Simulation summary

the (10-10) Al1 Au1 O5 Y2 surface (P-6m2, hexagonal) was studied in r2SCAN (remark: may be polar), where its surface energy equals 1.04 J m-2.
the (001) Co8 Cu3 Si8 Ti3 V5 surface (Pmm2, orthorhombic) (ISPIN = 1) was studied in r2SCAN (remark: may be polar), where its surface energy equals 2.50 J m-2.
Within r2SCAN+rVV10, the (111) Hg4 Mg3 S13 Si3 surface (P-43n, cubic) (remark: perhaps lowered by a distortion) is found to have a surface energy of 0.22 J m-2.
the (110) N4 Th1 Zr2 surface (Cmcm, orthorhombic) was studied in r2SCAN, where its surface energy equals 1.54 J m-2.